First-principles data

Crystal, System, Functional, Remark, Bond length d(C-H) [Å], Internuclear distance of the carbon-carbon bond [Å], z − z(top heavy atom of the adsorbate-free surface) [Å]
(101) face of alpha-cristobalite SiO2 carrying 4.9 hydroxyls per square nanometre as single silanols, "C atom (bonded to 3 H and C; one of 3 alike) of intact adsorbed Sc(MeCp)3, areal coverage of 0.61 per square nanometer", r²SCAN+rVV10, "partly dissociated, with a bond stretched by over 18%", 1.09, 1.50, 4.8